| Compound | System | Functional | Remark | Result |
|---|---|---|---|---|
| H interstitial near the amorphous Al₂O₃/amorphous In₃GaZn₂O₈ interface | 2.5 Å from interface 1 in a-In₃GaZn₂O₈, bonded to 1 O for q = +1 and to 1 O for q = -1 | HISS | one site in one model; one charge is only metastable; the glass itself may hold the carrier; the H stays a proton, with its electrons on the stack's own atoms; the same calculation in HSE06 missed its lab check | thermodynamic transition level ε(+1/-1) relative to the valence band maximum of amorphous In₃GaZn₂O₈ 3.64 eV |
| O-deficient site (V_O) with added H close to the a-HfO₂/a-In₃GaZn₂O₈ interface | a-HfO₂ side of interface 1, d = 5.1 Å | DFT-r2SCAN | one site in one model; one charge is only metastable; the passivant doesn't stay bonded at the defect; the same calculation in HSE06 missed its lab check | thermodynamic transition level ε(+3/+1) relative to the valence band maximum of amorphous In₃GaZn₂O₈ 1.56 eV |